Computed values

## Cd₅HgS₃Se₃ (space group Cm)
MACE-MPA-0 (machine-learned potential) results
remark: without LO-TO splitting
highest Γ-point phonon frequency: 258 cm⁻¹

## 3R-molybdenum disulphide (space group R3m), pressurized to 6 GPa
LDA (VWN) results
calculated Eg: 0.34 eV

## GeSi3O8 (space group P321), P321 order with 12% unlike pairs
PBEsol results
volume per atom: 16.4 Å^3/atom

## Li₂TaNbO₆ (space group R3), +2.4% [112̄0] uniaxial strain, lateral dimensions fixed
PBEsol results
CBM effective mass: 0.98 mₑ

## WMo₃S₃Te₅ (space group Pm), pressurized to 3 GPa
LDA results
harmonic mean of the directional hole effective masses: 1.931 mₑ

## SrPbRu₂O₆ (space group I4̄2m), biaxially strained by +1% in the (110) plane
PBEsol results
magnetic moment: 0.31 Bohr magnetons per atom

## Bi₄NiGa₇O₁₈ (space group P2)
PBE+U results
largest on-site spin moment: 1.250 μB

## Ga3As2Sb (space group C2221)
RPBE+D3 results
remark: doubtful: it includes the strain energy of another functional's geometry
formation energy per atom: -0.28 eV per atom

## CdZn5S6 (space group R3m), +2% uniaxial strain along [0001], other dimensions held
MACE-MPA-0 (machine-learned potential) results
strain energy: 3.278 meV per atom
uniaxial stress (tension positive): 2.449 GPa

## InScNP (space group P3m1), biaxially strained by +2.25% in the (0001) plane
PET-OMAD-S (machine-learned potential) results
strain energy: 9.678 meV per atom
mean in-plane normal stress in the tension-positive convention: 3.514 GPa

## Bi2Mn2O7 (space group C2/m)
PBE+U results
magnetic moment: 0.80 Bohr magnetons per atom

## GaBP2 (space group R3m)
PET-OMAD-S (machine-learned potential) results
elastic modulus C44: 58.93 GPa
Poisson's ratio from the Hill-averaged bulk and shear moduli: 0.250
empirical-model Hv: 9.830 GPa
polycrystalline longitudinal elastic wave velocity vl: 7.163 km s⁻¹
shear sound speed (polycrystalline): 4.137 km s⁻¹
Debye temperature (elastic): 547.8 K